{"compound": "monoclinic HfO2(001) after amination to coverages of 3.8 nm⁻² bridging NH2 and 3.8 nm⁻² bridging OH", "system": "butanethiol adsorbed, 1.06 nm² cell", "method": "r2SCAN+rVV10", "remark": "not checked against measurements; the slab has a lower form", "energy of molecular adsorption, with negative values meaning bound [eV]": -0.86}
{"compound": "OH-terminated amorphous TiO2 (4.1 OH nm⁻²)", "system": "MoCl5 adsorbed on a full inhibitor layer of trimethoxy(propyl)silane (bound by Si(nPr)(OMe)3 + H* → SiC5H13O2* + CH4O; 2.0 per nm²), 1.46 nm² cell", "method": "r2SCAN+rVV10", "remark": "not checked against measurements; one patch of a glass that a learned potential made", "energy of molecular adsorption, with negative values meaning bound [eV]": -0.79}
{"compound": "bare Ru(0001)", "system": "H2O adsorbed on a full inhibitor layer of hexanethiol (bound by HexSH → C6H13S* + ½ H2; 5.7 per nm²), 1.57 nm² cell", "method": "r2SCAN+rVV10", "remark": "this method missed its lab check on layers' densities and losses", "energy of molecular adsorption, with negative values meaning bound [eV]": -0.37}
{"compound": "OH-terminated amorphous Al2O3 (7.2 OH nm⁻²)", "system": "HfCl4 adsorbed on a full inhibitor layer of acetic acid (bound by AcOH + OH* → C2H3O2* + H2O; 5.4 per nm²), less one molecule per cell,, 1.11 nm² cell", "method": "HSE06-D3(BJ)//r2SCAN+rVV10", "remark": "not checked against measurements; includes a rearrangement of the surface; one patch of a glass that a learned potential made; the reference layer relaxed to a lower form; the slab has a lower form", "energy of molecular adsorption, with negative values meaning bound [eV]": -1.80}
{"compound": "bare W(110)", "system": "H2O adsorbed on a full inhibitor layer of pyridine (bound by pyridine → C5H4N* + ½ H2; 4.7 per nm²), 1.48 nm² cell", "method": "r2SCAN+rVV10", "remark": "this method missed its lab check on layers' densities and losses", "energy of molecular adsorption, with negative values meaning bound [eV]": -0.36}
{"compound": "hydroxylated monoclinic ZrO2(-111) with 4.5 bridging OH nm⁻²", "system": "bis(ethylcyclopentadienyl)ruthenium adsorbed on a full inhibitor layer of trimethoxy(propyl)silane (bound by Si(nPr)(OMe)3 + H* → SiC5H13O2* + CH4O; 2.3 per nm²), 1.33 nm² cell", "method": "HSE06-D3(BJ)//r2SCAN+rVV10", "remark": "not checked against measurements; includes a rearrangement of the surface", "energy of molecular adsorption, with negative values meaning bound [eV]": -0.78}
{"compound": "bare Pt(111) surface", "system": "tetrakis(dimethylamido)hafnium adsorbed on a full inhibitor layer of butanethiol (bound by BuSH → C4H9S* + ½ H2; 5.4 per nm²), less one molecule per cell,, 1.67 nm² cell", "method": "optB88-vdW//r2SCAN+rVV10", "remark": "not checked against measurements", "energy of molecular adsorption, with negative values meaning bound [eV]": -1.17}
{"compound": "clean TiN(100)", "system": "H2O adsorbed on a full inhibitor layer of acetylacetone (enol) (bound by Hacac → C5H7O2* + ½ H2; 3.4 per nm²), 1.78 nm² cell", "method": "optB88-vdW//r2SCAN+rVV10", "remark": "r2SCAN+rVV10 missed its lab check on layers' densities and losses", "energy of molecular adsorption, with negative values meaning bound [eV]": -1.06}
{"compound": "Cu2O(100) surface bearing 5.6 bridging OH groups per nm², representing the native oxide of copper", "system": "H2O adsorbed on a full inhibitor layer of acetic acid (bound by AcOH + OH* → C2H3O2* + H2O; 5.6 per nm²), 1.43 nm² cell", "method": "HSE06-D3(BJ)//r2SCAN+rVV10", "remark": "r2SCAN+rVV10 missed its lab check on layers' densities and losses; the reference surface relaxed to a lower form", "energy of molecular adsorption, with negative values meaning bound [eV]": -0.28}
{"compound": "amorphous Si2N2O with 1.7 NH2, 3.4 OH and 3.4 NH per nm²", "system": "SiCl4 adsorbed, 1.18 nm² cell", "method": "r2SCAN+rVV10", "remark": "not checked against measurements; one patch of a glass that a learned potential made; the slab has a lower form", "energy of molecular adsorption, with negative values meaning bound [eV]": -0.45}
{"compound": "bare WC(0001), ending in W", "system": "aniline adsorbed, 0.88 nm² cell", "method": "rev-vdW-DF2//r2SCAN+rVV10", "remark": "not checked against measurements", "energy of molecular adsorption, with negative values meaning bound [eV]": -3.13}
{"compound": "OH-terminated amorphous SiO2 (4.1 OH nm⁻²)", "system": "(2,4-dimethylpentadienyl)(ethylcyclopentadienyl)ruthenium adsorbed on a full inhibitor layer of bis(dimethylamino)dimethylsilane (bound by SiMe2(NMe2)2 + H* → SiC4H12N* + C2H7N; 2.1 per nm²), 1.45 nm² cell", "method": "rev-vdW-DF2//r2SCAN+rVV10", "remark": "not checked against measurements; one patch of a glass that a learned potential made; the slab has a lower form", "energy of molecular adsorption, with negative values meaning bound [eV]": -0.77}
{"compound": "amorphous WO3 with an OH density of 4.1 nm⁻², as a model of native W oxide", "system": "tricarbonyl(trimethylenemethane)ruthenium adsorbed, 1.46 nm² cell", "method": "rev-vdW-DF2//r2SCAN+rVV10", "remark": "not checked against measurements; one patch of a glass that a learned potential made", "energy of molecular adsorption, with negative values meaning bound [eV]": -0.59}
{"compound": "bare Cu(111) surface", "system": "H2 adsorbed on a full inhibitor layer of butylphosphonic acid (bound by BuPO3H2 → PC4H10O3* + ½ H2; 5.4 per nm²), 1.48 nm² cell", "method": "RPBE//r2SCAN+rVV10", "remark": "r2SCAN+rVV10 missed its lab check on layers' densities and losses; includes a rearrangement of the surface", "energy of molecular adsorption, with negative values meaning bound [eV]": 0.01}
{"compound": "bare Mo(110)", "system": "Mo(C6H6)2 adsorbed on a full inhibitor layer of aniline (bound by aniline → C6H6N* + ½ H2; 2.6 per nm²), 1.54 nm² cell", "method": "optB88-vdW//r2SCAN+rVV10", "remark": "not checked against measurements; a structure isn't fully relaxed", "energy of molecular adsorption, with negative values meaning bound [eV]": -0.71}
{"compound": "amorphous Si3N4 surface with 4.3 NH2 nm⁻² and 4.3 NH nm⁻²", "system": "tris(tert-butoxy)(hydroxy)silane adsorbed, 1.16 nm² cell", "method": "HSE06-D3(BJ)//r2SCAN+rVV10", "remark": "not checked against measurements; crowded by its periodic images; one patch of a glass that a learned potential made; the slab has a lower form", "energy of molecular adsorption, with negative values meaning bound [eV]": -1.58}
{"compound": "bare C54-TiSi2(001)", "system": "tricarbonyl(trimethylenemethane)ruthenium adsorbed, 1.57 nm² cell", "method": "optB88-vdW//r2SCAN+rVV10", "remark": "not checked against measurements; the slab has a lower form", "energy of molecular adsorption, with negative values meaning bound [eV]": -2.64}
{"compound": "Ge(100)-(2×1) with two H per dimer, one on each dimer atom", "system": "GeH4 adsorbed, 1.28 nm² cell", "method": "r2SCAN+rVV10", "remark": "not checked against measurements", "energy of molecular adsorption, with negative values meaning bound [eV]": -0.21}
{"compound": "a-MoO3 with 4.1 OH/nm² (Mo native oxide model)", "system": "(benzene)(1,3-cyclohexadiene)ruthenium adsorbed, 1.46 nm² cell", "method": "r2SCAN+rVV10", "remark": "not checked against measurements; one patch of a glass that a learned potential made", "energy of molecular adsorption, with negative values meaning bound [eV]": -1.84}
{"compound": "bare Co(0001) surface", "system": "bis(ethylcyclopentadienyl)ruthenium adsorbed on a full inhibitor layer of butanal (bound by butanal → C4H7O* + ½ H2; 6.1 per nm²), less one molecule per cell,, 1.47 nm² cell", "method": "optB88-vdW//r2SCAN+rVV10", "remark": "not checked against measurements; the reference layer relaxed to a lower form", "energy of molecular adsorption, with negative values meaning bound [eV]": -0.71}